At the B3LYP-D4/C-PCM with no outer waters level, aqueous [PtCl2(H2O)2] (square planar, singlet) shows a r(Pt–Cl) of 2.295 Å and a distance between platinum and the coordinated water oxygen of 2.109 Å.